According to r²SCAN+D4, SbB<sub>3</sub>O<sub>6</sub> (space group C2, #5) has a formation enthalpy of -2.2 eV/atom.
According to DFT (r2SCAN), ScLiSi<sub>2</sub>O<sub>6</sub> (space group Pbcn, #60) has a D<sub>calc</sub> of 3.06 g/cm3, an energy relative to competing phases of -4 meV atom⁻¹ and an atomization energy per atom of 6.37 eV/atom.
According to r²SCAN+U+rVV10, Cs2CoMoCl6 (space group P2/c) has a maximum magnetic moment on an individual atom of 2.71 μB, a J<sub>s</sub> of 0.00 T and a lowest energy among non-FM spin configurations, referenced to FM of -105 meV per magnetic atom.
At the r²SCAN+U level, Fe<sub>2</sub>Gd<sub>2</sub>SrO<sub>7</sub> (space group Cmc2<sub>1</sub>, #36) shows a total magnetic moment per atom of 0.0 Bohr magnetons per atom.